crystal, symmetry, measured, theory, result
SrP₂O₆, "P1̄, no. 2", SrP2O6 (amorphous): density = 3.2 g/cm³ (metaphosphate glass), r2SCAN meta-GGA, E_above_hull 34 meV per atom; cohesive energy (E_coh) 5.55 eV per atom; ρ 3.13 g/cm3
PbInMoF₆, "P3̄1c, no. 163", -, r2SCAN+U, E_above_hull 103 meV per atom; ρ 5.32 g/cm3; SOC-corrected formation energy -2.396 eV per atom